Al2O3/In0.5Ga0.5As(110) interface, As dangling bond (backed by two Ga and one In) with added F (charge -2; 0.7 Å into the amorphous Al2O3 from the interface; nearest its centre are As at 1.5 Å, F at 1.5 Å and Al at 1.5 Å) in a stack / PBEsol on HSE06 geometries (remark: atoms' shifts narrowly missed their lab check; one small model of the interface; the alloy is an ordered stand-in; the passivant doesn't stay bonded at the defect; the defect has rebonded away from its first site) / initial-state shift in the 1s binding energy of one oxygen atom caused by the defect centered 2.9 Å away: -0.50 eV / initial-state shift in the 2p binding energy of one aluminum atom caused by the defect centered 3.1 Å away: -0.43 eV / initial-state shift in the 1s binding energy of one oxygen atom caused by the defect centered 3.1 Å away: -1.02 eV / initial-state shift in the 2p binding energy of one gallium atom caused by the defect centered 3.1 Å away: -0.42 eV / initial-state shift in the 1s binding energy of one oxygen atom caused by the defect centered 3.7 Å away: -0.56 eV / defect-induced Al 2p core-level binding energy shift (initial-state approximation, single atom at 3.8 Å from the defect centre, lower-valued of 2 groups there): -0.86 eV
m-phase HfO2(001) on an amorphous SiO2 layer, O vacancy (charge +2; 3.5 Å into the monoclinic HfO2 from the interface; nearest its centre are O at 0.4 Å, Hf at 2.0 Å and Hf at 2.1 Å) in a stack / PBEsol on HSE06 geometries (remark: atoms' shifts narrowly missed their lab check; one small model of the interface; atoms move off their sites; the defect has rebonded away from its first site) / initial-state shift in the 1s binding energy of one oxygen atom caused by the defect centered 3.2 Å away: 0.41 eV / mean defect-induced chemical shift of the oxygen 1s binding energy (initial state, 2 atoms at 3.7 Å from the defect centre): 0.43 eV / defect-induced Hf 4f core-level binding energy shift (initial-state approximation, single atom at 3.7 Å from the defect centre, lower-valued of 2 groups there): 0.35 eV / initial-state Hf 4f core-electron binding energy shift (ΔCEBE) induced by the defect on one atom lying 3.7 Å from its centre, the higher in value of 2 classes at that radius: 0.57 eV
Al2O3 on 4H-SiC(0001), interstitial H (charge +1; 1.2 Å into the amorphous Al2O3 from the interface at the Si face (0001) of 4H-SiC; nearest its centre are H at 0.0 Å, O at 1.0 Å and Si at 2.3 Å) in a stack / PBEsol on HSE06 geometries (remark: atoms' shifts narrowly missed their lab check; one small model of the interface) / defect-induced O 1s core-level binding energy shift (initial-state approximation, single atom at 3.3 Å from the defect centre, lower-valued of 2 groups there): 0.33 eV / initial-state O 1s core-electron binding energy shift (ΔCEBE) induced by the defect on one atom lying 3.3 Å from its centre, the higher in value of 2 classes at that radius: 0.48 eV / initial-state shift in the 2p binding energy of one silicon atom caused by the defect centered 3.3 Å away: 0.37 eV / initial-state shift in the 2p binding energy of one aluminum atom caused by the defect centered 3.4 Å away: 0.21 eV